Bi2Pb2STe4 (R3m) was studied in rVV10, where its calculated Eg^dir equals 0.396 eV.

Sr3CaBr8 (I4/mmm) was studied in r²SCAN+rVV10, where its calculated Eg^dir equals 4.606 eV.

Within HSE, Sb3ScSe3Te3 (Pm) is found to have a calculated Eg^dir of 1.030 eV.

Cl2PZn2 (C2/m) was studied in HSE, where its calculated Eg^dir equals 3.609 eV.

BiIn2S6Sb (Pmn2_1) was studied in B3LYP, where its calculated Eg^dir equals 2.596 eV.

CsCuK4O2Se (P4/mmm) was studied in HISS, where its calculated Eg^dir equals 3.132 eV.

Within HSE, Zn2Hg2SeTe3 (P3m1) is found to have a calculated Eg^dir of 0.329 eV and a hole effective mass (harmonic mean over directions) of 0.143 m_0.

Within HSE, CaSrSTe (R3m) is found to have a calculated Eg^dir of 3.147 eV and a hole effective mass (harmonic mean over directions) of 0.423 m_0.